LDA+U predicts that the (010) surface of Li3SbNi2O6 (C2/m) (8.9 Å film) has an ionization energy of 5.7 eV.
r2SCAN+SOC gives the (010) surface plane of Zr₂TiC₂ (C2/m) (slab thickness = 9.3 Å) a work function of 3.6 eV.